First-principles data

## m-HfO2, pair made of a Si dopant on a Hf site and a Si dopant on a Hf site, net spin 0 μB at charge 0 and 1 μB at charge -1
HISS results
remark: one charge is never the lowest (negative U); this method missed its lab check
transition level ε(0/-) measured from the VBM: 5.50 eV
transition level ε(0/-) measured down from the CBM: 1.08 eV

## gaseous CF3COOH, name: trifluoroacetic acid
binary-encounter-Bethe (BEB) theory on G0W0 levels//ωB97X-D3(BJ) results
remark: this method missed its lab check
peak total electron-impact ionisation cross-section: 9.62 Å²

## amorphous indium gallium oxide with an atomic In:Ga ratio of 3:1, O atom (bonded to 4 In; 2.58 Å from the defect) at an O vacancy holding one H (charge +1; as H on metal; the missing O was bonded to 4 In; nearest metals In at 1.9 Å, In at 2.3 Å, In at 2.6 Å, In at 2.8 Å and In at 3.3 Å)
LAK on r2SCAN geometries results
remark: such values missed their lab check; a learned potential made the glass
¹⁷O quadrupole coupling C_Q (eQV_zz/h): 1.82 MHz

## amorphous indium gallium zinc oxide with an atomic ratio of In:Ga:Zn = 3:1:2, O atom (bonded to 1 In and 2 Ga; to 2 In and 2 Ga without the defect; 3.03 Å from the defect) at an O vacancy (charge +2; the missing O was bonded to 1 In, 1 Ga and 1 Zn; nearest metals Zn at 1.8 Å, Ga at 2.0 Å, In at 2.6 Å, In at 3.3 Å and In at 3.4 Å)
HSE06 on r2SCAN geometries results
remark: such values missed their lab check; a learned potential made the glass; the structure isn't a minimum in HSE06
¹⁷O quadrupole coupling C_Q (eQV_zz/h): 5.55 MHz

## In2O3 (amorphous), In atom (bonded to 5 O; 3.25 Å from the defect) at interstitial H (charge -1; as a hydroxyl; nearest metals In at 2.5 Å, In at 2.6 Å, In at 2.6 Å, In at 2.7 Å and In at 3.0 Å)
HSE06 on r2SCAN geometries results
remark: such values missed their lab check, which had only other elements; a learned potential made the glass; it may ionize in a larger cell; metals trap two of the electrons, and in HSE06 such forms are almost never as stable as charge +1; includes a lasting rearrangement of the glass
¹¹⁵In NQCC (C_Q): 258 MHz

## amorphous phase of MgAl2O4, one N2 molecule, at one cell's bottleneck, in a ring of 4 Al, 1 Mg and 5 O atoms, centred 1.09 Å from the nearest atom of the undisturbed glass, closest contact N to Mg 2.26 Å
r2SCAN+rVV10 results
remark: not checked against measurements; a learned potential made the glass; bonds of the glass change; a lower path may be missing
permeation energy barrier ΔE_perm (top of the easiest pathway through the glass, with the free gas as zero): 4.43 eV
diffusion activation energy E_D (maximum along the most favourable pathway through the glass, measured from the most stable site): 2.57 eV
zero-point energy correction to the permeation barrier: 0.07 eV

## zinc blende SiC, pair made of a Si monovacancy and a P dopant on a Si site, 3C polytype, charge 0, spin 3/2, about Cs symmetry, nucleus: P with 4 C at 1.75 to 1.84 Å, part of the defect, 4.91 Å from the atom with the most spin
PBEsol on HSE06 geometries results
remark: the isotropic part lacks core polarization; in a test radical the isotropic part was over 25% off the all-electron value
isotropic hfcc a(³¹P): -11.6 MHz
³¹P anisotropic hyperfine coupling constant b (A∥ = a + 2b): -0.18 MHz

## β-Si3N4 (0001) surface without adsorbates, intact adsorbed Hf(NEtMe)4, coverage 0.67 per nm²
r2SCAN on r2SCAN+rVV10 geometries results
remark: the surface is metastable, as it has a lower form; partly dissociated, with a bond stretched by over 18%
ΔVL on adsorption with respect to the adsorbate-free substrate: -1.40 eV